DFT results

CsRbIn2I8 in R-3 by r²SCAN+rVV10 -> valence-band hole effective mass within the ab plane 4.5 m0, effective mass of holes in the c direction 4.3 m0
KTcH2F8 in P-1 by r²SCAN+rVV10 shifted to the HSE06 gap -> computed E_onset − Eg 0.03 eV, absorption threshold for vertical transitions at α = 10 μm⁻¹ 2.40 eV, direct-transition absorption coefficient α(589 nm) 0.00 per μm, ideal solar conversion efficiency of a 0.5 micron thick PV cell without phonon-assisted absorption 2.9 %
Sr3Pt4Zn7 in C2/m by r2SCAN (remark: metallic, and in good metals electrons carry most of the heat) -> K/G 2.90, longitudinal elastic wave velocity (vl) 3.37 km/s, sound velocity vT (shear mode) 1.64 km/s, average sound velocity 1.84 km/s, Debye temperature 203 K, minimum lattice contribution to the thermal conductivity 0.51 W/(m K)
Tl2SiS3 in C2/m by r²SCAN+rVV10 -> energy above the convex hull 5 meV per atom, cohesive energy 3.81 eV per atom, crystal density 5.67 g/cm^3, energy of formation including the spin-orbit interaction -0.635 eV per atom; vs experimental value: Tl2SiS3 (triclinic, P-1): density 5.57 g/cm³ (calculated from lattice parameters, X-ray)